DFT results

We ran HSE06 hybrid DFT on Cs2As2OF10 (space group P21/m) and found that its formation energy from the elements is -2.5 eV/atom. When tetragonal O6V2Zn (space group I41/amd) is calculated with r2SCAN+U, the formation energy from the elements is -2.2 eV/atom. We ran r2SCAN+U on tetragonal CrF6MgRb2 (space group P4/mbm) and found that its formation energy from the elements is -3.2 eV/atom. We ran r2SCAN meta-GGA on KCrSnO4 (space group Pm) and found that its formation energy from the elements is -2.1 eV/atom.